r2SCAN-D4/SMD//B3LYP-D4 with no outer waters gives the aqueous equilibrium [Co(H2O)6]²⁺ + HPO4²⁻ ⇌ [Co(HPO4)(H2O)5] + H2O (ligand, in any protonation state: phosphate) (remark: the same calculation in ωB97M-V/SMD missed its lab check; the method's mean absolute error on like measurements is 8.8 log units; a structure keeps a stray imaginary mode) a log10 of the stability constant at 25 °C of 14.5.

ωB97M-V/SMD//B3LYP-D4 with no outer waters predicts that [Zn(H₂O)₆]²⁺ + C₃H₃N₂⁻ = [Zn(C₃H₄N₂)(OH)(H₂O)₃]⁺ + 2 H₂O (aqueous) (ligand, in any protonation state: imidazole) (remark: this method missed its lab check; the method's mean absolute error on like measurements is 8.1 log units) has a log10 of the stability constant at 25 °C of 13.5 and a standard-state reaction Gibbs free energy (25 °C) of -76.8 kJ/mol.

ωB97M-V/SMD//B3LYP-D4 with 12 explicit outer waters plus a DLPNO-CCSD(T) correction found without them gives the reaction [Cu(H₂O)₄]⁺ + HS⁻ ⇌ [Cu(HS)(H₂O)] + 3 H₂O in aqueous solution (ligand, in any protonation state: sulfide) (remark: the same calculation in ωB97M-V/SMD missed its lab check; the method's mean absolute error on like measurements is 2.3 log units) a log10 of the stability constant at 25 °C of 14.6.

r2SCAN-D4/SMD//B3LYP-D4 with 12 explicit outer waters gives C₂H₃O₂⁻ binding to [Fe(H₂O)₆]³⁺ in water (giving [Fe(C₂H₃O₂)(H₂O)₅]²⁺ + H₂O) (ligand, in any protonation state: acetate) (remark: the same calculation in ωB97M-V/SMD missed its lab check; the method's mean absolute error on like measurements is 1.9 log units) a log10 of the stability constant at 25 °C of 3.7.

PBE0-D3(BJ)/SMD//B3LYP-D4 with no outer waters gives the aqueous equilibrium [Pt(H2O)4]²⁺ + C2H4NO2⁻ ⇌ [Pt(C2H4NO2)(H2O)2]⁺ + 2 H2O (ligand, in any protonation state: glycinate) (remark: the same calculation in ωB97M-V/SMD missed its lab check; the method's mean absolute error on like measurements is 8.8 log units) a log10 of the stability constant at 25 °C of 32.6.

DLPNO-CCSD(T)/CBS//B3LYP-D4 plus ωB97M-V/SMD solvation with no outer waters gives [Zn(H₂O)₆]²⁺ + C₃H₆NO₂⁻ = [Zn(C₃H₆NO₂)(H₂O)₄]⁺ + 2 H₂O (aqueous) (ligand, in any protonation state: β-alaninate) (remark: the same calculation in ωB97M-V/SMD missed its lab check; the method's mean absolute error on like measurements is 9.5 log units) a log10 of the stability constant at 25 °C of 13.5.

ωB97M-V/SMD//B3LYP-D4 with 12 explicit outer waters plus a DLPNO-CCSD(T) correction found without them predicts that the aqueous equilibrium [Sn(H2O)6]⁴⁺ + F⁻ ⇌ [SnF(H2O)5]³⁺ + H2O (remark: the same calculation in ωB97M-V/SMD missed its lab check; the method's mean absolute error on like measurements is 2.3 log units) has a log10 of the stability constant at 25 °C of 13.4.

DLPNO-CCSD(T)/CBS//B3LYP-D4 plus ωB97M-V/SMD solvation with no outer waters predicts that the solution equilibrium [Ga(H₂O)₆]^3+ + C₃H₅O₃^- <=> [Ga(C₃H₅O₃)(H₂O)₄]^2+ + 2 H₂O with water as the solvent (ligand, in any protonation state: L-lactate) (remark: the same calculation in ωB97M-V/SMD missed its lab check; the method's mean absolute error on like measurements is 9.5 log units) has a log10 of the stability constant at 25 °C of 14.9.